Relaxed structures from a DFT study of these cases:
- an O vacancy with added N near the interface of amorphous HfO2 on amorphous Al2O3
- an O vacancy near the interface of amorphous HfO2 on amorphous Al2O3

They can include metastable forms and reference structures, such as a clean host or a free molecule. Learned potentials proposed many of the starting structures, and made any amorphous part.

A periodic cell (Al52Hf40NO157, charge +4, net moment 1 μB), relaxed in r2SCAN:
250
Lattice="11 0 0 0 11 0 0 0 23.3476" pbc="T T T"
Al 3.332 7.183 0.065
O 0.78 4.513 0.153
Hf 0.089 6.554 0.253
Hf 1.236 9.495 0.334
Hf 4.717 2.259 0.442
O 9.693 3.108 0.519
O 2.472 0.157 0.589
O 3.778 5.475 0.576
O 7.133 7.291 0.59
Hf 8.198 1.862 0.812
Hf 8.114 8.948 1.101
Hf 4.533 10.013 1.057
O 1.808 7.632 1.214
O 10.104 8.237 1.157
O 4.438 7.844 1.391
O 8.614 0 1.473
O 7.528 5.016 1.553
O 0.975 1.914 1.666
Hf 5.445 5.799 1.775
O 6.351 9.817 1.809
O 5.106 3.743 1.927
O 4.46 1.111 2.034
O 10.239 5.653 2.023
Hf 0.073 3.74 2.115
O 0.933 9.883 2.353
O 7.117 1.805 2.648
Hf 2.316 0.688 2.754
O 3.509 9.916 2.848
O 1.735 4.377 2.885
Hf 2.991 7.969 3.116
Hf 10.762 8.317 3.126
O 8.497 9.073 3.165
Hf 8.493 5.313 3.299
Hf 7.415 10.916 3.323
O 4.056 6.303 3.433
O 6.658 6.524 3.426
O 9.565 3.517 3.538
Hf 5.258 2.599 3.63
O 1.285 7.136 3.646
O 3.421 1.824 4.1
O 9.484 7.006 4.158
O 7.084 4.038 4.303
O 1.192 0.866 4.415
O 8.933 0.581 4.509
O 4.471 4.185 4.535
Hf 2.56 5.101 4.458
Hf 7.494 8.009 4.695
O 6.341 9.812 4.694
Hf 8.388 2.549 5.012
O 10.831 9.151 4.952
O 6.415 1.643 5.181
Hf 5.751 5.615 5.319
O 3.16 8.261 5.282
Hf 10.723 0.104 5.465
O 1.78 3.554 5.518
O 7.804 6.119 5.636
O 5.758 7.621 5.788
O 1.296 6.099 5.902
Hf 2.534 1.657 6.022
Hf 4.707 9.367 6.015
O 4.101 0.284 6.112
Hf 10.428 7.253 6.094
O 10.279 2.088 6.152
O 10.072 5.167 6.219
O 8.587 8.714 6.19
O 3.876 5.687 6.474
O 1.372 0.062 6.832
O 4.188 2.79 6.76
O 8.168 3.236 6.881
Hf 5.619 1.355 7.129
Hf 0.701 4.258 7.057
Hf 2.605 7.208 7.093
O 6.262 5.057 7.239
O 0.845 8.252 7.306
Hf 8.343 5.185 7.412
O 9.874 10.698 7.434
O 7.68 0.894 7.555
Hf 7.913 9.908 7.601
O 5.864 10.169 7.631
O 1.649 2.538 7.856
O 9.471 7.032 7.862
O 3.692 8.771 7.881
Hf 9.43 1.841 8.026
Hf 4.584 4.334 8.016
O 1.836 5.484 8.301
Hf 0.619 10.003 8.37
O 10.127 3.864 8.479
O 5.928 2.816 8.663
O 4.02 1.006 8.79
O 10.998 0.91 9.398
O 4.304 5.942 9.448
O 8.397 9.37 9.418
Hf 4.27 10.08 9.436
O 8.24 5.549 9.472
Hf 2.058 1.78 9.708
O 3.582 3.493 9.681
O 2.102 10.464 9.691
Hf 9.399 7.4 9.854
O 0.046 8.646 9.909
O 8.836 2.171 9.95
O 5.763 8.621 10.05
Hf 2.435 5.252 10.201
O 5.849 0.17 10.415
Hf 5.149 2.1 10.368
Hf 9.358 4.104 10.369
O 1.209 3.672 10.489
O 2.315 7.26 10.507
O 10.394 5.937 10.935
Hf 4.467 7.36 10.896
Hf 7.21 9.769 11.072
O 3.621 9.22 11.245
Hf 10.11 1.008 11.309
O 3.478 1.417 11.261
Hf 1.49 9.019 11.393
O 8.317 7.896 11.473
O 7.555 4.04 11.62
N 6.684 3.115 11.715
O 1.095 1.494 11.759
O 8.143 0.448 11.873
O 5.346 3.656 11.893
O 10.132 3.039 12.004
O 10.845 10.183 12.059
Al 0.89 3.315 12.199
O 3.467 5.75 12.213
O 5.923 6.629 12.176
Al 10.661 6.229 12.666
Al 2.644 1.262 12.814
Al 5.146 5.211 12.889
Al 7.416 7.317 12.908
O 0.936 7.514 12.853
O 0.822 4.944 13.048
O 6.822 9.132 12.955
O 2.033 10.409 13.181
O 8.945 6.061 13.343
Al 8.12 1.294 13.45
O 2.22 2.975 13.387
Al 2.411 6.618 13.529
O 9.841 0.864 13.647
O 4.093 0.705 13.812
Al 0.269 10.693 13.828
O 6.531 4.621 13.974
O 3.448 8.089 13.953
O 8.556 2.845 14.239
Al 8.253 4.579 14.165
Al 3.446 9.949 14.234
O 6.859 0.524 14.429
O 4.513 5.765 14.542
Al 6.787 9.685 14.612
Al 1.564 4.084 14.708
O 6.775 7.372 14.735
O 0.858 1.198 14.879
Al 10.239 2.174 14.908
Al 5.298 1.206 14.964
Al 4.851 7.528 15
O 2.023 5.822 15.105
O 5.1 9.498 15.191
O 10.746 9.683 15.194
O 10.805 3.88 15.259
Al 5.497 4.593 15.393
O 5.199 2.877 15.553
O 8.162 9.269 15.639
O 2.903 10.625 15.803
O 8.387 5.212 15.865
O 2.336 3.135 16.032
Al 8.169 7.414 15.96
Al 2.142 1.256 16.085
O 9.954 7.111 16.126
O 9.595 1.262 16.287
Al 10.222 5.206 16.439
Al 9.318 10.449 16.368
Al 0.057 8.483 16.475
O 5.188 0.747 16.738
O 4.37 7.426 16.694
Al 2.235 6.239 16.848
Al 4.273 10.182 16.963
O 5.918 4.941 17.06
O 1.621 7.924 17.147
Al 5.502 2.401 17.286
O 0.685 5.519 17.366
O 7.232 2.825 17.469
Al 7.69 4.655 17.451
Al 8.559 1.686 17.626
O 7.391 7.221 17.55
O 10.345 9.707 17.627
O 8.022 0.015 17.651
O 2.568 1.491 17.77
Al 2.552 3.342 17.806
O 9.553 4.342 17.919
O 3.22 5.154 17.878
Al 5.653 7.678 17.869
O 5.608 9.442 18
O 3.009 10.039 18.255
O 4.414 3.129 18.49
Al 4.899 5.011 18.555
Al 2.126 8.633 18.71
Al 7.006 10.191 18.791
O 1.17 3.536 18.937
Al 0.179 5.068 19.065
O 9.2 2.063 19.188
O 7.667 5.143 19.168
O 5.343 6.634 19.232
Al 10.702 10.37 19.245
Al 2.688 0.483 19.312
Al 8.064 6.953 19.344
O 0.861 0.631 19.545
O 9.795 6.829 19.507
Al 8.856 3.841 19.649
O 7.726 8.811 19.586
O 0.686 8.983 19.673
O 1.176 6.263 19.969
O 3.083 7.927 19.98
O 6.721 0.456 20.072
Al 0.985 2.308 20.205
O 2.738 1.994 20.318
O 5.356 4.457 20.305
O 9.453 10.773 20.395
Al 3.967 3.205 20.458
Al 0.046 7.552 20.477
Al 8.293 1.29 20.563
O 10.316 4.241 20.558
O 3.799 10.657 20.576
Al 2.721 6.327 20.833
O 7.853 3.05 20.892
Al 5.741 6.109 21.039
O 7.324 6.949 21.093
O 3 4.546 21.166
Al 4.011 8.899 21.174
Al 5.318 0.298 21.278
Al 7.294 8.689 21.3
O 5.089 2.238 21.446
O 5.711 9.381 21.506
Al 6.398 3.496 21.677
O 4.35 6.988 21.767
O 0.49 2.416 21.921
Al 9.596 10.643 22.146
O 0.12 8.104 22.18
O 8.525 1.023 22.325
Al 10.419 3.883 22.36
O 6.372 5.1 22.47
O 1.967 6.366 22.471
O 8.452 9.322 22.466
O 9.492 5.567 22.714
O 3.163 8.988 22.815
Al 2.537 4.569 22.946
O 0.147 10.97 22.875
O 5.202 0.361 23.059
Al 1.371 1.542 23.28
O 6.642 2.714 23.312
O 2.852 2.796 23.251
Al 7.814 5.78 23.276

A periodic cell (Al52Hf40NO157, charge +5), relaxed in HSE06:
250
Lattice="11 0 0 0 11 0 0 0 23.3476" pbc="T T T"
Al 3.334 7.174 0.044
O 0.776 4.505 0.144
Hf 0.087 6.541 0.238
Hf 1.231 9.479 0.327
Hf 4.708 2.254 0.423
O 9.692 3.098 0.517
O 2.462 0.145 0.588
O 3.781 5.467 0.558
O 7.148 7.287 0.58
Hf 8.193 1.857 0.8
Hf 4.537 10.009 1.037
Hf 8.123 8.94 1.085
O 1.818 7.617 1.19
O 10.121 8.233 1.152
O 4.437 7.836 1.371
O 7.514 5.012 1.531
O 8.608 10.998 1.472
O 0.971 1.896 1.664
Hf 5.432 5.789 1.766
O 6.359 9.811 1.783
O 5.1 3.735 1.919
O 4.453 1.11 2.018
O 10.239 5.648 2.015
Hf 0.076 3.727 2.095
O 0.962 9.834 2.361
Hf 2.32 0.667 2.741
O 7.117 1.801 2.652
O 3.527 9.908 2.831
O 1.74 4.354 2.858
Hf 2.98 7.967 3.062
Hf 10.763 8.276 3.124
O 8.491 9.054 3.149
Hf 8.489 5.302 3.256
Hf 7.425 10.904 3.293
O 4.042 6.301 3.403
O 6.663 6.5 3.434
O 9.569 3.519 3.527
Hf 5.251 2.594 3.611
O 1.297 7.106 3.616
O 3.425 1.805 4.092
O 9.463 6.987 4.163
O 7.111 4.053 4.316
O 1.195 0.839 4.409
Hf 2.562 5.098 4.412
O 8.927 0.577 4.495
O 4.483 4.19 4.519
Hf 7.479 8.004 4.679
O 6.333 9.811 4.669
O 10.826 9.123 4.944
Hf 8.399 2.548 4.997
O 6.416 1.664 5.184
Hf 5.761 5.606 5.328
O 3.15 8.275 5.254
Hf 10.714 0.083 5.445
O 1.787 3.545 5.489
O 7.788 6.161 5.703
O 5.735 7.619 5.754
O 1.284 6.087 5.869
Hf 2.523 1.647 5.999
Hf 4.714 9.369 5.979
O 4.098 0.283 6.122
O 10.263 2.058 6.132
Hf 10.351 7.276 6.117
O 8.573 8.748 6.162
O 10.063 5.21 6.288
O 3.871 5.691 6.467
O 1.356 0.055 6.826
O 4.172 2.78 6.751
O 8.187 3.233 6.884
Hf 0.731 4.272 7.014
Hf 2.581 7.231 6.998
Hf 5.622 1.362 7.081
O 6.234 5.043 7.261
O 0.808 8.233 7.313
Hf 8.317 5.18 7.434
O 9.866 10.694 7.431
O 7.668 0.884 7.587
Hf 7.912 9.901 7.615
O 5.859 10.155 7.611
O 1.655 2.532 7.848
O 9.367 7.098 7.889
O 3.682 8.752 7.857
Hf 9.433 1.831 8.011
Hf 4.531 4.334 8.002
O 1.868 5.481 8.286
O 10.218 3.812 8.417
Hf 0.609 10.002 8.364
O 5.877 2.816 8.637
O 4.002 0.988 8.809
O 10.994 0.889 9.41
Hf 4.266 10.032 9.394
O 8.374 5.469 9.509
O 4.308 5.9 9.515
O 8.4 9.404 9.451
Hf 2.028 1.756 9.695
O 3.513 3.476 9.69
O 2.104 10.471 9.675
Hf 9.406 7.421 9.876
O 0.057 8.657 9.923
O 8.912 2.231 9.959
O 5.76 8.612 10.069
Hf 2.404 5.263 10.189
Hf 5.093 2.019 10.284
Hf 9.66 4.11 10.308
O 5.838 0.152 10.4
O 1.056 3.74 10.487
O 2.315 7.235 10.565
Hf 4.457 7.348 10.921
O 10.454 6.01 10.967
Hf 7.202 9.769 11.087
O 3.608 9.212 11.21
Hf 10.097 1.026 11.335
O 3.464 1.46 11.286
N 6.636 3.435 11.343
Hf 1.484 9.025 11.405
O 8.306 7.901 11.477
O 7.551 4.16 11.564
O 1.093 1.523 11.745
O 5.459 3.775 11.773
O 8.102 0.51 11.897
O 10.122 3.045 12.058
O 10.852 10.199 12.076
Al 0.883 3.323 12.231
O 5.942 6.66 12.201
O 3.493 5.755 12.271
Al 10.67 6.249 12.705
Al 2.635 1.267 12.832
Al 7.439 7.341 12.935
O 0.939 7.537 12.894
Al 5.149 5.305 12.965
O 6.866 9.15 12.98
O 0.831 4.96 13.069
O 2.042 10.42 13.188
O 2.213 2.982 13.399
O 8.943 6.056 13.359
Al 8.145 1.244 13.522
Al 2.405 6.635 13.555
O 9.858 0.856 13.662
O 4.099 0.713 13.818
Al 0.281 10.687 13.851
O 6.523 4.581 13.955
O 3.461 8.096 13.967
O 8.539 2.836 14.233
Al 8.259 4.577 14.203
Al 3.452 9.96 14.249
O 6.859 0.507 14.47
O 4.555 5.787 14.608
Al 6.796 9.667 14.645
Al 1.56 4.09 14.73
O 6.789 7.393 14.75
O 0.864 1.199 14.888
Al 10.249 2.174 14.92
Al 5.29 1.177 15.001
Al 4.852 7.555 15.044
O 2.041 5.82 15.12
O 5.103 9.508 15.198
O 10.75 9.68 15.209
O 10.79 3.885 15.257
Al 5.518 4.573 15.418
O 5.207 2.862 15.562
O 8.173 9.268 15.668
O 2.917 10.638 15.811
O 8.369 5.205 15.882
O 2.327 3.133 16.043
Al 8.17 7.423 15.99
Al 2.146 1.26 16.098
O 9.948 7.104 16.136
O 9.582 1.263 16.284
Al 9.324 10.45 16.392
Al 10.207 5.202 16.457
Al 0.051 8.478 16.49
O 4.381 7.466 16.727
O 5.184 0.747 16.766
Al 2.214 6.229 16.867
Al 4.273 10.178 16.989
O 5.919 4.927 17.078
O 1.613 7.914 17.155
Al 5.501 2.402 17.303
O 0.671 5.506 17.371
O 7.228 2.821 17.482
Al 7.686 4.649 17.479
Al 8.559 1.688 17.636
O 7.391 7.21 17.569
O 10.355 9.708 17.636
O 8.036 0.016 17.667
O 2.566 1.49 17.776
Al 2.551 3.338 17.818
O 9.539 4.332 17.921
O 3.215 5.154 17.878
Al 5.663 7.69 17.901
O 5.618 9.452 18.017
O 3 10.036 18.257
O 4.404 3.133 18.491
Al 4.889 5.011 18.562
Al 2.123 8.627 18.715
Al 7.019 10.192 18.806
O 1.168 3.535 18.942
Al 0.18 5.065 19.079
O 9.201 2.063 19.193
O 7.673 5.138 19.188
O 5.342 6.627 19.241
Al 2.686 0.481 19.316
Al 10.708 10.37 19.254
Al 8.07 6.942 19.363
O 9.801 6.815 19.515
O 0.865 0.63 19.55
O 7.723 8.8 19.591
Al 8.86 3.834 19.659
O 0.684 8.979 19.675
O 1.184 6.266 19.959
O 3.084 7.926 19.98
O 6.727 0.452 20.081
Al 0.989 2.306 20.208
O 2.74 1.992 20.314
O 5.354 4.45 20.3
O 9.454 10.773 20.392
Al 3.964 3.205 20.458
Al 0.053 7.546 20.475
Al 8.297 1.287 20.565
O 10.322 4.234 20.559
O 3.804 10.654 20.567
Al 2.726 6.325 20.828
O 7.859 3.043 20.899
Al 5.74 6.101 21.036
O 7.323 6.946 21.101
O 3.002 4.545 21.157
Al 4.01 8.899 21.169
Al 5.318 0.293 21.271
Al 7.288 8.686 21.301
O 5.086 2.239 21.442
O 5.708 9.379 21.505
Al 6.399 3.49 21.669
O 4.348 6.984 21.759
O 0.486 2.406 21.919
Al 9.598 10.641 22.14
O 0.122 8.089 22.175
O 8.53 1.017 22.324
Al 10.417 3.87 22.358
O 6.371 5.092 22.458
O 1.964 6.353 22.46
O 8.454 9.321 22.456
O 9.49 5.553 22.71
O 3.16 8.984 22.807
Al 2.534 4.564 22.933
O 0.144 10.957 22.875
O 5.191 0.363 23.045
O 2.843 2.791 23.241
Al 1.365 1.534 23.278
O 6.636 2.706 23.306
Al 7.81 5.778 23.254

A periodic cell (Al52Hf40NO157, charge +4, net moment 1 μB), relaxed in HSE06:
250
Lattice="11 0 0 0 11 0 0 0 23.3476" pbc="T T T"
Al 3.333 7.17 0.039
O 0.776 4.501 0.142
Hf 0.085 6.537 0.234
Hf 1.224 9.47 0.328
Hf 4.711 2.26 0.429
O 9.693 3.088 0.511
O 2.456 0.137 0.592
O 3.784 5.462 0.553
O 7.149 7.287 0.582
Hf 8.192 1.849 0.799
Hf 4.53 10.008 1.033
Hf 8.12 8.94 1.084
O 1.818 7.607 1.183
O 10.119 8.231 1.153
O 4.432 7.838 1.368
O 7.504 5.012 1.532
O 8.609 10.994 1.478
O 0.97 1.894 1.667
Hf 5.417 5.787 1.783
O 6.354 9.814 1.776
O 5.096 3.734 1.929
O 4.443 1.112 2.018
O 10.23 5.641 2.011
Hf 0.07 3.725 2.098
O 0.964 9.816 2.368
O 7.102 1.792 2.65
Hf 2.318 0.667 2.748
O 3.526 9.91 2.831
O 1.728 4.36 2.864
Hf 2.959 7.973 3.064
Hf 10.741 8.274 3.137
O 8.477 9.043 3.152
Hf 8.48 5.292 3.255
Hf 7.413 10.899 3.301
O 4.017 6.303 3.387
O 9.559 3.509 3.525
O 6.655 6.489 3.451
Hf 5.244 2.592 3.629
O 1.277 7.106 3.61
O 3.414 1.814 4.092
O 9.444 6.974 4.171
O 7.112 4.053 4.329
O 1.188 0.831 4.413
Hf 2.554 5.105 4.42
O 8.914 0.57 4.499
O 4.483 4.202 4.52
Hf 7.464 7.998 4.694
O 6.329 9.806 4.676
Hf 8.385 2.542 5.015
O 10.799 9.121 4.953
O 6.405 1.665 5.201
O 3.127 8.27 5.256
Hf 5.757 5.603 5.364
Hf 10.704 0.082 5.457
O 1.778 3.543 5.481
O 7.774 6.166 5.747
O 5.712 7.618 5.75
O 1.271 6.087 5.867
Hf 2.513 1.647 6.011
Hf 4.685 9.371 5.992
O 4.085 0.287 6.11
O 10.237 2.049 6.14
Hf 10.316 7.262 6.139
O 8.557 8.725 6.19
O 10.043 5.203 6.295
O 3.857 5.692 6.473
O 1.335 0.053 6.833
O 4.163 2.789 6.752
O 8.165 3.228 6.899
Hf 0.725 4.274 7.008
Hf 2.561 7.23 7.023
Hf 5.593 1.362 7.127
O 6.219 5.044 7.293
O 0.777 8.224 7.322
O 9.841 10.689 7.433
Hf 8.3 5.164 7.479
O 7.645 0.887 7.623
Hf 7.884 9.9 7.629
O 5.839 10.16 7.606
O 1.641 2.533 7.837
O 9.348 7.053 7.925
O 3.661 8.766 7.85
Hf 9.413 1.824 8.033
Hf 4.508 4.333 8.028
O 1.845 5.481 8.285
O 10.214 3.808 8.394
Hf 0.581 9.998 8.378
O 5.853 2.828 8.67
O 3.983 0.996 8.782
O 10.967 0.889 9.408
O 8.361 9.376 9.449
Hf 4.254 10.065 9.421
O 4.269 5.905 9.496
O 8.355 5.414 9.585
Hf 2.014 1.741 9.69
O 3.469 3.476 9.7
O 2.08 10.471 9.673
Hf 9.386 7.429 9.903
O 0.019 8.675 9.932
O 8.905 2.269 9.975
O 5.731 8.617 10.043
Hf 2.376 5.286 10.21
Hf 5.072 2.091 10.345
Hf 9.729 4.119 10.292
O 5.819 0.168 10.397
O 1.017 3.756 10.484
O 2.294 7.271 10.507
Hf 4.442 7.358 10.905
O 10.49 6.035 10.952
Hf 7.173 9.775 11.108
O 3.431 1.384 11.249
O 3.597 9.221 11.226
Hf 10.068 1.031 11.36
Hf 1.478 9.04 11.416
O 8.287 7.898 11.501
O 1.074 1.546 11.742
O 8.153 0.414 11.876
N 6.36 2.889 11.991
O 5.208 3.647 11.954
O 10.087 3.094 12.067
O 5.924 6.622 12.149
O 10.856 10.213 12.074
Al 0.868 3.328 12.241
O 3.457 5.78 12.224
Al 10.684 6.259 12.697
Al 2.634 1.26 12.824
Al 5.135 5.235 12.896
Al 7.39 7.314 12.934
O 0.947 7.544 12.884
O 6.792 9.124 12.986
O 6.407 2.162 13.054
O 0.849 4.974 13.06
O 2.032 10.424 13.181
O 8.979 6.052 13.343
O 2.213 2.982 13.386
Al 8.044 1.317 13.489
Al 2.408 6.629 13.543
O 9.826 0.9 13.634
O 4.09 0.691 13.821
Al 0.259 10.718 13.842
O 6.616 4.702 13.908
O 3.448 8.091 13.953
Al 8.325 4.588 14.214
Al 3.451 9.96 14.246
O 8.6 2.863 14.331
O 4.558 5.767 14.542
O 6.965 0.409 14.595
Al 1.59 4.09 14.731
Al 6.8 9.62 14.68
Al 5.404 1.292 14.82
O 6.783 7.382 14.756
O 0.864 1.212 14.87
Al 10.238 2.182 14.927
Al 4.833 7.534 15.021
O 2.062 5.823 15.117
O 5.085 9.453 15.221
O 10.744 9.694 15.193
O 10.832 3.9 15.272
Al 5.599 4.629 15.364
O 5.261 2.931 15.515
O 8.195 9.207 15.688
O 2.881 10.613 15.801
O 8.404 5.253 15.892
O 2.365 3.127 16.029
Al 8.197 7.382 15.989
Al 2.166 1.256 16.071
O 9.992 7.105 16.137
O 9.627 1.248 16.307
Al 9.316 10.441 16.372
Al 10.263 5.224 16.46
Al 0.072 8.495 16.474
O 5.175 0.789 16.648
O 4.357 7.367 16.71
Al 2.285 6.252 16.859
Al 4.294 10.231 16.927
O 5.952 4.951 17.053
O 1.634 7.931 17.146
Al 5.516 2.415 17.226
O 0.728 5.519 17.375
O 7.25 2.834 17.457
Al 7.712 4.659 17.471
Al 8.561 1.679 17.616
O 7.395 7.206 17.569
O 10.363 9.713 17.626
O 8.028 0.012 17.655
O 2.568 1.486 17.761
Al 2.574 3.333 17.802
O 9.581 4.362 17.931
O 3.233 5.141 17.895
Al 5.653 7.676 17.866
O 5.616 9.446 17.966
O 3.043 10.046 18.243
O 4.439 3.121 18.46
Al 4.918 5.003 18.535
Al 2.146 8.649 18.696
Al 7.004 10.187 18.78
O 1.188 3.523 18.935
Al 0.208 5.048 19.062
O 9.193 2.065 19.179
O 7.686 5.134 19.185
O 5.352 6.626 19.227
Al 10.718 10.373 19.238
Al 2.702 0.483 19.295
Al 8.062 6.952 19.354
O 9.788 6.853 19.527
O 0.88 0.627 19.551
O 7.703 8.809 19.587
Al 8.874 3.835 19.654
O 0.704 8.987 19.667
O 1.177 6.258 19.968
O 3.086 7.924 19.968
O 6.724 0.443 20.074
Al 1.01 2.301 20.204
O 2.763 1.992 20.298
O 5.367 4.447 20.284
Al 3.985 3.206 20.434
O 9.466 10.775 20.385
Al 0.061 7.555 20.465
Al 8.296 1.283 20.552
O 10.336 4.228 20.557
O 3.803 10.651 20.568
Al 2.728 6.319 20.816
O 7.875 3.043 20.903
Al 5.741 6.1 21.021
O 7.317 6.95 21.098
O 3.015 4.539 21.152
Al 4.007 8.896 21.165
Al 5.316 0.293 21.269
Al 7.282 8.69 21.296
O 5.095 2.241 21.437
O 5.702 9.379 21.519
Al 6.408 3.488 21.663
O 4.348 6.98 21.75
O 0.499 2.4 21.916
Al 9.597 10.638 22.131
O 0.13 8.091 22.175
O 8.521 1.009 22.318
Al 10.42 3.864 22.352
O 6.374 5.09 22.446
O 1.967 6.345 22.454
O 8.454 9.318 22.453
O 9.486 5.548 22.711
O 3.154 8.98 22.802
Al 2.536 4.559 22.924
O 0.138 10.954 22.882
O 5.184 0.368 23.046
O 2.845 2.787 23.244
Al 1.366 1.529 23.282
O 6.639 2.708 23.307
Al 7.803 5.777 23.254
